Calculations on Ba5OS4 in R-3m with diffusion Monte Carlo on cohesion (with LDA's fixed nodes) yield an atomisation energy per atom calculated with diffusion QMC of 4.94 eV/atom.
Calculations on the (0001) surface of K2NaSb in P63/mmc with r²SCAN yield a valence band maximum below the vacuum level of 2.11 eV.